{"compound": "Zn2SiGeN4", "space_group": "Pc, #7", "method": "PBE+D3(BJ)", "remark": "doubtful: it includes the strain energy of another functional's geometry", "ZnGeN2–ZnSiN2 mixing energy (Pna21 endmembers as reference) [meV atom⁻¹]": 2.604}